{"compound": "Sc₂PAsO₈", "space_group": "#65", "method": "DFT-r2SCAN", "volume [Å³/atom]": 10}
{"compound": "La₂Fe₂CSi₂", "space_group": "#12", "method": "DFT-PBEsol", "volume [Å³/atom]": 17}
{"compound": "rubidium nickel tribromide", "space_group": "#194", "system": "neutral Ni monovacancy (V(Ni)), 30-atom supercell", "method": "DD-PBE0", "remark": "not the ground state; doubtful: the k-mesh, or the interpolation on it, may be too coarse", "computed widest gap near the Fermi level [eV]": 2.560}
{"compound": "Mg₂CdZnSe₄", "space_group": "#121", "method": "WC", "computed band gap [eV]": 1.5}
{"compound": "Pt₂Pd₅(001) slab", "space_group": "#12", "system": "12.2 Å thick", "method": "BEEF-vdW", "work function [eV]": 5.1}
{"compound": "YCuP", "system": "(112̄0) slab, around 8 Å in thickness, indices relative to the ordered structure's axes", "method": "HISS", "density of states within about 0.2 eV of the Fermi level [states/eV per atom]": 0.559}
{"compound": "Rb₂PdH₂", "space_group": "#139", "method": "optPBE-vdW", "mean electron mass [m_e]": 0.35}
{"compound": "Ti₂Ru₃Sb₂(112̄0) slab", "space_group": "#160", "system": "4.4 Å thick", "method": "DFT-HSE06", "electron affinity [eV]": 3.9}
{"compound": "AgCuSnTe₃", "space_group": "#11", "system": "neutral Cu-on-Te antisite defect (Cu(Te)) (next to 3 Ag, 2 Sn and 1 Te), 24-atom supercell", "method": "DFT-HSE06", "remark": "doubtful: the cells may differ in a second way, such as a distortion that only some of them made, so their differences needn't come from the stated change", "density of states within about 0.4 eV of the Fermi level [states/eV per atom]": 0.348}
{"compound": "AgCu₂I₄", "space_group": "#82", "system": "neutral Ag monovacancy (V(Ag)), relative to the pure elements, supercell of 35 atoms", "method": "DFT (LDA)", "remark": "doubtful: it includes the strain energy of another functional's geometry", "defect formation energy [eV]": 0.7}
{"compound": "Al₂PAs", "space_group": "#21", "system": "substitutional Sb on the As site (Sb(As)) (site 2 of 2), on 1 of 18 sublattice sites", "method": "DFT-r2SCAN", "lattice constant a [Å]": 5.594, "lattice constant b [Å]": 16.77, "lattice constant c [Å]": 5.585, "mean distance from the doped site to its 4 nearest neighbours [Å]": 2.592, "change in volume per atom [%]": 0.714}
{"compound": "Lu₄Hf₃O₁₂(110) slab", "space_group": "#2", "system": "7.8 Å thick", "method": "DFT-PBEsol", "ionization energy [eV]": 6.0}
{"compound": "Ta₃Al₂(100) slab", "space_group": "#127", "system": "17.3 Å thick", "method": "DFT-PBEsol", "work function [eV]": 4.4}
{"compound": "HgNO₃I", "space_group": "#62", "system": "freestanding sheet, 2-layer", "method": "DFT (LDA)", "mean electron mass [m_e]": 0.93}
{"compound": "R-niobium(V) oxide(010) slab", "space_group": "#12", "system": "7.6 Å thick", "method": "DFT-r2SCAN", "ionization energy [eV]": 6.8, "experiment": "Nb2O5 (phase not stated): ionisation energy = 7.79 eV"}
{"compound": "CoAuIn3", "space_group": "P3m1", "system": "Sn substituting for In (9-fold site), 1 in 18", "method": "DFT-HSE06", "substitution energy [eV]": 0.1}
{"compound": "Hf₂NbS₃Te₃", "space_group": "#156", "system": "neutral Hf interstitial (Hfᵢ), 36-atom supercell", "method": "rVV10", "density of states within about 0.4 eV of the Fermi level [states/eV per atom]": 0.367}
{"compound": "Ta₄MoVC₆(100) slab", "space_group": "#12", "system": "9.3 Å thick", "method": "SG4", "remark": "doubtful", "density of states within about 0.2 eV of the Fermi level [states/eV per atom]": 0.355}
{"compound": "Pt₂NiPdAu₂Ga₂", "space_group": "#99", "method": "DFT (LDA)", "density of states within about 0.4 eV of the Fermi level [states/eV per atom]": 0.333}
{"compound": "Hf₃Ag", "space_group": "#223", "method": "r2SCAN+SOC", "computed band gap [eV]": 0.0}
{"compound": "Y₈Ru", "space_group": "#189", "system": "neutral interstitial B atom (Bᵢ), yttrium-rich, 27 atoms/cell", "method": "DFT-HSE06", "remark": "doubtful: it includes the strain energy of another functional's geometry", "defect formation energy [eV]": 0.2}
{"compound": "Ta₂Au", "space_group": "#69", "system": "substitutional Zr on the Ta site (Zr(Ta)), Zr doping level: 12.5%", "method": "DFT-r2SCAN", "density of states within about 0.4 eV of the Fermi level [states/eV per atom]": 0.713}
{"compound": "CuAlSSe", "space_group": "#9", "method": "HISS", "computed band gap [eV]": 3.3}
{"compound": "GaAl₅P₃Sb₃", "space_group": "#25", "system": "neutral Al monovacancy (V(Al)) (next to 4 P), 24-atom supercell", "method": "DFT-PBEsol", "remark": "doubtful: the moment doesn't fit the electron count, so bands are partly filled on this k-mesh", "net spin moment of the cell [μB]": 0.728, "largest spin moment on one atom [μB]": 0.068}
{"compound": "CsRbO", "space_group": "R3m", "method": "DFT (LDA)", "remark": "doubtful: it relaxed to a cell whose proportions differ from the given one's by over 8%", "volume [Å³/atom]": 28}
{"compound": "MgIrGe", "space_group": "#129", "system": "substitutional Cu on the Ir site (Cu(Ir)), on 1 of 8 sublattice sites", "method": "MACE-MPA-0 (machine-learned potential)", "substitution energy [eV]": 1.2}
{"compound": "Ca₆Mg₂N", "space_group": "#225", "system": "neutral N monovacancy (V(N)), relative to the pure elements, supercell of 36 atoms", "method": "r2SCAN+D4", "defect formation energy [eV]": 3.2}
{"compound": "RhPtPdSn", "space_group": "#47", "system": "neutral Pd-on-Pt antisite defect (Pd(Pt)), 32-atom supercell", "method": "DFT-HSE06", "density of states within about 0.4 eV of the Fermi level [states/eV per atom]": 0.612}
{"compound": "SrPt₂Zn₄(100) slab", "space_group": "#136", "system": "11.5 Å thick", "method": "DFT-r2SCAN", "work function [eV]": 4.0}
{"compound": "RbZnP", "space_group": "#187", "method": "DFT-PBEsol", "lowest optical phonon at the zone centre (negative if imaginary) [cm⁻¹]": 78.85}
{"compound": "Sc₈FeCu₂(110) slab", "space_group": "#12", "system": "8.9 Å thick", "method": "DFT-HSE06", "computed band gap [eV]": 0.0}
{"compound": "Nb₂MnPd", "space_group": "#123", "system": "substitutional Co on the Pd site (Co(Pd)), on 1 of 8 sublattice sites", "method": "DFT-r2SCAN", "lattice constant a [Å]": 2.913, "lattice constant c [Å]": 7.165, "mean distance from the doped site to its 12 nearest neighbours [Å]": 2.841, "change in volume per atom [%]": -0.858}